Simulation summary

Within r²SCAN, rutile-type MgH2 is found to have an ion-clamped dielectric constant (r²SCAN) of 3.63.

Ba2MgPoO6 (Fm-3m) was studied in r²SCAN, where its ion-clamped dielectric constant (r²SCAN) equals 4.30.

CaZr(BO3)2 (P63/m) was studied in r²SCAN, where its ion-clamped dielectric constant (r²SCAN) equals 3.26.

Within r²SCAN, TlLuTa2O8 (C2) is found to have an ion-clamped dielectric constant (r²SCAN) of 5.07.

Within r²SCAN, Cd2P2Se6 (R-3) is found to have an ion-clamped dielectric constant (r²SCAN) of 6.50.

LiSrAgTe2 (P2/m) was studied in r²SCAN, where its ion-clamped dielectric constant (r²SCAN) equals 6.31.

Within r²SCAN, ZrTiN2Cl2 (Pmm2) is found to have an ion-clamped dielectric constant (r²SCAN) of 6.13.

Within r²SCAN, Cs2SnI6 (Fm-3m) is found to have an ion-clamped dielectric constant (r²SCAN) of 4.65.

Na2Ba2OTe2 (I4/mmm) was studied in r²SCAN, where its ion-clamped dielectric constant (r²SCAN) equals 4.80.

Cs2AgLaCl6 (Fm-3m) was studied in r²SCAN, where its ion-clamped dielectric constant (r²SCAN) equals 2.99.

Within r²SCAN, RbLu(O2)2 (I-42d) is found to have an ion-clamped dielectric constant (r²SCAN) of 2.80.

Within r²SCAN, BaB2O4 (P2_12_12_1) is found to have an ion-clamped dielectric constant (r²SCAN) of 2.87.

KNa3H4 (Pm-3m) was studied in r²SCAN, where its ion-clamped dielectric constant (r²SCAN) equals 2.83.

Ca2ZnWO6 (P21/c) was studied in r²SCAN, where its ion-clamped dielectric constant (r²SCAN) equals 4.51.

Within r²SCAN, KMgBe3F9 (R3) is found to have an ion-clamped dielectric constant (r²SCAN) of 1.70.

LiTeOF5 (C2/m) was studied in r²SCAN, where its ion-clamped dielectric constant (r²SCAN) equals 2.25.